Calculated properties

RuAc2LiO6 in C2/m
functional: r2SCAN
calculated minimum vertical gap between the valence and conduction bands: 1.32 eV
calculated band gap with SOC: 1.25 eV

C7H13IO5 in C2
functional: r2SCAN+rVV10
calculated minimum vertical gap between the valence and conduction bands: 4.14 eV
calculated band gap with SOC: 3.93 eV

C12H8N2NaO8P in P-1
functional: HSE06
calculated minimum vertical gap between the valence and conduction bands: 3.54 eV
calculated band gap with SOC: 3.51 eV

Pd(SO4)2·2H2O in P21/c
functional: HSE06
calculated minimum vertical gap between the valence and conduction bands: 3.04 eV
calculated band gap with SOC: 3.02 eV

CoNSe in C2/m
functional: HSE06
calculated minimum vertical gap between the valence and conduction bands: 1.39 eV

tantalum(IV) iodide (TaI4) in C2/m
functional: r2SCAN+rVV10
calculated minimum vertical gap between the valence and conduction bands: 0.71 eV
calculated band gap with SOC: 0.49 eV

V4CrFeO12 in C2
functional: HSE06
calculated minimum vertical gap between the valence and conduction bands: 2.42 eV

GaCrAsO6 in P42nm
functional: HSE06
calculated minimum vertical gap between the valence and conduction bands: 1.92 eV

ThLi2K2Te4 in C2/m
functional: HSE06
calculated minimum vertical gap between the valence and conduction bands: 2.00 eV
calculated band gap with SOC: 1.80 eV
calculated SOC-corrected minimum direct gap: 1.80 eV

MgKHBr2 in P4/mmm
functional: r2SCAN
calculated minimum vertical gap between the valence and conduction bands: 3.71 eV

Cu3SiO4 in I-42m
functional: HSE06
calculated minimum vertical gap between the valence and conduction bands: 0.64 eV

Ga7Fe9O24 in P1
functional: r2SCAN+U
calculated minimum vertical gap between the valence and conduction bands: 2.36 eV

C3H10CuO8 in P-1
functional: r2SCAN+rVV10
calculated minimum vertical gap between the valence and conduction bands: 1.39 eV

BaBi2O6 in Fddd
functional: r2SCAN
calculated minimum vertical gap between the valence and conduction bands: 1.61 eV
calculated band gap with SOC: 1.64 eV
measured: BaBi2O6 (P-31m): optical gap = 2.6 eV (diffuse reflectance), optical gap = 1.93 eV (diffuse reflectance)

lithium trisilicate (Li2Si3O7) in Pbcm
functional: HSE06
calculated minimum vertical gap between the valence and conduction bands: 7.25 eV
calculated band gap with SOC: 7.19 eV

Pb2HgO6S in C2
functional: HSE06
calculated minimum vertical gap between the valence and conduction bands: 4.03 eV
calculated band gap with SOC: 3.73 eV
calculated SOC-corrected minimum direct gap: 3.88 eV

Sb2SeBr in R-3m
functional: HSE06
calculated minimum vertical gap between the valence and conduction bands: 0.21 eV
calculated band gap with SOC: 0.00 eV

CuC10N2H8Br4 in P-1
functional: r2SCAN+rVV10
calculated minimum vertical gap between the valence and conduction bands: 1.88 eV

Ba5SrAs4 in Immm
functional: HSE06
calculated minimum vertical gap between the valence and conduction bands: 0.25 eV
calculated band gap with SOC: 0.21 eV
calculated SOC-corrected minimum direct gap: 0.22 eV

caesium metaphosphate (CsPO3) in Pnma
functional: r2SCAN
calculated minimum vertical gap between the valence and conduction bands: 5.65 eV

Sr2TmNbO6 in Imm2
functional: HSE06
remark: 4f levels left out
calculated minimum vertical gap between the valence and conduction bands: 4.54 eV

SbO2F in Pnna
functional: HSE06
calculated minimum vertical gap between the valence and conduction bands: 3.69 eV
calculated band gap with SOC: 3.53 eV
calculated SOC-corrected minimum direct gap: 3.70 eV

CsCmTe2 in R-3m
functional: HSE06
calculated minimum vertical gap between the valence and conduction bands: 2.08 eV
calculated band gap with SOC: 1.71 eV

C8H14N6S2Zn in P-1
functional: HSE06
calculated minimum vertical gap between the valence and conduction bands: 2.66 eV
calculated band gap with SOC: 2.51 eV